Calculated properties

When the (010) facet of orthorhombic CoThY2 [Pnma, orthorhombic] is calculated with DFT (r2SCAN), the electron work function is 2.8 eV. When Cd2SeS [I-42d] is calculated with HSE06+D3, the magnetic moment per atom is 0.0 μB/atom. We ran DFT (r2SCAN) on triclinic VZrHf14O32 [P1, triclinic] and found that its formation energy per atom is -3.7 eV per atom. When a neutral aluminum-site vacancy (VAl) in tetragonal ordered In0.5Al0.5Sb [P-4m2, tetragonal] (μ_Al at the Al-rich limit) is calculated with r²SCAN+rVV10, the E_form is 2.7 eV. When orthorhombic CuGeAsSe [Pca2_1, orthorhombic] is calculated with hybrid DFT (HSE06), the calculated bandgap energy is 0.7 eV. When Nb3AlN [Cmcm] is calculated with DFT (r2SCAN), the density is 7.23 g cm⁻³, the E_compound − E_competing phases is 49 meV atom⁻¹, the cohesive energy E_c is 6.30 eV per atom and the N(E_F) is 0.49 per eV per atom. When MnP-type NiSi [Pnma, orthorhombic] is calculated with hybrid DFT (HSE06), the calculated bandgap energy is 0.0 eV. As measured, NiSi (Pnma) has a band gap of 0 eV (metallic, no gap). When orthorhombic Ag2BaSiTe4 [I222, orthorhombic] is calculated with r²SCAN+rVV10, the formation energy per atom is -0.6 eV per atom.